DFT results

formula, symmetry, functional, resistivity times mean free path along worst axis [×10⁻¹⁶ Ω m²]
Bi₄Zn₃Ca₂, Cmce, r2SCAN+rVV10, 87.6